When BaSrHfSnO₆ (Pmmm) (+1.6% axial strain in the [010] direction) is calculated with GGA-PBEsol, the calculated smallest direct gap is 3.418 eV.
When beta-K₂Hg₃Ge₂S₈ (applied [001]–[010] shear of +2.25%) is calculated with PBE0@PBE, the calculated smallest direct gap is 3.722 eV.
When Ag₂S (Cmcm) ((100) in-plane biaxial strain of +2.4%) is calculated with MACE-MPA-0 (machine-learned potential) (remark: doubtful: it relaxed to a cell whose proportions differ from the given one's by over 8%), the energy relative to the unstrained cell is 1.550 meV/atom and the mean in-plane stress, positive in tension is 0.466 GPa.
We ran GGA-PBE on BiRuO₃ (R3c) (-1.5% axial strain in the [0001] direction) and found that its lattice constant a is 5.815 Å, its lattice constant c is 12.55 Å, its density is 9.708 g/cm³, its mean distance to the nearest neighbour is 2.127 Å, its shortest distance from O to its first shell of neighbours is 2.063 Å and its longest distance from O to its first shell of neighbours is 2.079 Å.